Simulation summary

r2SCAN+rVV10 predicts that Ta2Mo3Si (P63/mmc) has a net magnetization of 0.00 μB/atom. r²SCAN gives PdSbO4 (P21/c, no. 14) a theoretical band gap of 0.24 eV. r2SCAN+U gives Ca6Co3RhO12 (R-3, no. 148) a net magnetization of 0.18 μB/atom. HSE gives La3YSc4O12 (Pm, no. 6) a volume per atom of 13.0 Å³ per atom.